Crystal; Space group; Case; Method; Remark; Result
solution-phase equilibrium [Hf(OH)5(H2O)]⁻ ⇄ [Hf(OH)6]²⁻ + H⁺ (solvent: water); -; -; r2SCAN-D4/SMD//B3LYP-D4 with no outer waters and a literature proton hydration energy; "the same calculation in ωB97M-V/SMD missed its lab check; the method's mean absolute error on like measurements is 4.0 log units"; ionisation constant pKa at 25 °C 14.2
beta-Si3N4; -; platinum substitutional on silicon (Pt_Si); DD-RSH-CAM; -; "shortest Pt–N bond length, q = +2 1.80 Å; Δr(Pt) from the lattice site, q = +2 0.27 Å; shortest Pt–N bond length, q = +1 1.84 Å; Δr(Pt) from the lattice site, q = +1 0.33 Å; shortest Pt–N bond length, q = 0 1.87 Å; Δr(Pt) from the lattice site, q = 0 0.41 Å"
amorphous Ta3N5; -; reaction Ta-N + H2O → Ta-OH + H-N of one molecule with one Ta-N bond, mean over 3 typical bonds; r2SCAN+rVV10; "this method missed its lab check on reaction energies; a learned potential made the glass; the search is unsure in glasses with a metal; many such bonds gave no path; at some sites the attacked bond doesn't fully break"; reaction energy relative to the gas-phase molecule and the pristine glass (negative = exothermic) -0.85 eV
gas-phase dissociation BaMe2 → BaMe + CH3; -; -; CCSD(T)//ωB97X-D3(BJ); not checked against measurements; bond dissociation energy at 0 K 2.00 eV
GaAs; -; boron substitutional on arsenic (B_As), charge -2, atom: B with 4 Ga at 2.08 Å, part of the defect; HSE06 ΔSCF on r2SCAN geometries; "such values missed their lab check, which had only other elements; one k-point can split like atoms by about 0.3 eV"; B 1s core-level binding energy shift relative to substitutional B on the Ga site in charge state 0 -3.32 eV
a stack of MoSe2, WSe2 and WSe2 (bottom to top) in AbA BcB CaC stacking; -; sites lettered from the bottom, anions in capitals, strained to a common lattice; r2SCAN+rVV10; not checked against measurements; "interlayer electron transfer from layer 1 up to layer 2 0.30 ×10¹² cm⁻²; interlayer electron transfer from layer 2 up to layer 3 1.47 ×10¹² cm⁻²"
an isolated pair of neutral N and Xe atoms; -; lowest electronic state found, positive if the Xe end is positive; scalar-relativistic r2SCAN; -; "net electric dipole at a pair distance of 0.2 Å 3.82 D; net electric dipole at a pair distance of 0.25 Å 3.48 D; net electric dipole at a pair distance of 0.3 Å 2.82 D; net electric dipole at a pair distance of 0.35 Å 1.82 D; net electric dipole at a pair distance of 0.4 Å 1.60 D; net electric dipole at a pair distance of 0.45 Å 2.32 D"
Ta/N co-substituted polar orthorhombic ZrO2, Ta at 12.5% of the cation sublattice and N at 6.25% of the anion sublattice; -; 0 GPa, one Zr28Ta4O60N4 quasirandom supercell, spatially uniform +P to −P switching, tetragonal pathway; r2SCAN+rVV10; not checked against measurements; "energy barrier for polarization reversal 47.1 meV per formula unit; energy of the polarization-reversed state with respect to the starting state, for a fixed dopant arrangement 1.1 meV per formula unit; P_s along c (ΔP/2) 53.9 μC/cm²"
amorphous-phase InGaZnO4; -; "O atom (neighbours Ga at 1.85 Å (which has 4 O), Zn at 1.97 Å (4 O), Ga at 2.09 Å (5 O), Zn at 2.11 Å (6 O); 2.4 Å from the defect) at interstitial H (charge 0; as H on metal; nearest metals Zn at 1.7 Å, Ga at 2.2 Å, Zn at 2.8 Å, Ga at 2.8 Å and Ga at 3.0 Å)"; LAK on r2SCAN geometries; "a learned potential made the glass; this form is never the stable one in HSE06"; "¹⁷O isotropic hyperfine coupling constant -29.1 MHz; smallest-magnitude principal value of the ¹⁷O hyperfine tensor -18.7 MHz; ¹⁷O hyperfine principal value (intermediate in magnitude) -18.9 MHz; largest-magnitude principal value of the ¹⁷O hyperfine tensor -49.8 MHz"
lone gallium adatom on suspended monolayer 1H-MoS2 with one Mo and three of its coordinating S atoms missing, cut from the upper surface; -; -; HSE06+rVV10 on r2SCAN+rVV10 geometries; "not checked against measurements; a trap on the path costs more to leave; from below, a trap on the path costs more to leave; leaving the opening costs more"; "crossing barrier from the upper face to the lower face, with the landed adatom as initial state 0.18 eV; activation energy for passing through the sheet from below, starting from the landing site 0.11 eV"
C; Fd-3m; in biaxial tension in (100), equal strains in the plane, free along its normal; DFT-PBEsol; -; "in-plane Cauchy stress (σ_1 + σ_2)/2 under 12% biaxial strain 90.4 GPa; in-plane Cauchy stress (σ_1 + σ_2)/2 under 14% biaxial strain 98.0 GPa; in-plane Cauchy stress (σ_1 + σ_2)/2 under 16% biaxial strain 103.9 GPa; in-plane Cauchy stress (σ_1 + σ_2)/2 under 18% biaxial strain 108.3 GPa; in-plane Cauchy stress (σ_1 + σ_2)/2 under 20% biaxial strain 111.5 GPa; in-plane Cauchy stress (σ_1 + σ_2)/2 under 22% biaxial strain 113.6 GPa"
gas-phase reaction GeMe3(NMe2) → GeHMe3 + MeN=CH2; -; -; CCSD(T)//PBE0-D3(BJ); not checked against measurements; Δ‡H at 298 K (one step) 339.9 kJ/mol
rock-salt ScSe; Fm-3m; r²SCAN geometry; DFT-HSE06; the lattice has imaginary phonons at 295 K in one or more functionals; "ballistic conductance per unit area across the (001) plane 0.718 ×10¹⁵ S/m²; ballistic conductance per unit area across the (110) plane 0.799 ×10¹⁵ S/m²; ballistic conductance per unit area across the (111) plane 0.835 ×10¹⁵ S/m²"
amorphous In-Ga-Zn-O (In:Ga:Zn = 1:1:4); -; "Zn atom (bonded to 4 O; 2.58 Å from the defect) at interstitial H (charge +1; as a hydroxyl; nearest metals Ga at 2.5 Å, Zn at 2.5 Å, Zn at 2.6 Å, Zn at 2.7 Å and In at 2.8 Å)"; LAK on r2SCAN geometries; "such values missed their lab check; a learned potential made the glass"; zinc-67 quadrupolar coupling C_Q -23.8 MHz
aqueous-phase Si–H bond breaking induced by the H2F3⁻ ion in the Si native-oxide model cluster Si(OSiH3)3–H; -; 3 additional explicit H₂O, etchant at 1 mol L⁻¹, associative reaction path; ωB97M-V/C-PCM//B3LYP-D4; "this method missed its lab check; B3LYP-D4 and ωB97M-V disagree, so the saddle may be misplaced"; "overall free-energy barrier ΔG‡ (25 °C, largest climb from the reactants or any earlier minimum) 88.0 kJ/mol; log10 of the Eyring rate constant per bond (s⁻¹) at 25 °C and 1 M etchant -2.6"
bare copper(111); -; "reaction Ru(EtCp)2 → C14H17Ru* + H* (by C-H scission; Ru(EtCp)2 = bis(ethylcyclopentadienyl)ruthenium) at a full inhibitor layer of iodoethane (bound by EtI → C2H5* + I*; 2.7 per nm²), A = 1.48 nm², P = 10 Pa"; transition-state theory on r2SCAN+rVV10; "not checked against measurements; with estimated vibrations"; "activation energy of the reaction from the adsorbed state, from the local Arrhenius slope at 250 °C 1.55 eV; log10 of the first-order pre-exponential factor for reaction of the adsorbed species in s⁻¹ at 250 °C 13.9; log10(k/s⁻¹) from the adsorbed state at 250 °C -1.1; log k_b (base 10, backward reaction, s⁻¹) at 250 °C 10.0; log10 of the reactive sticking probability at 250 °C -13.4"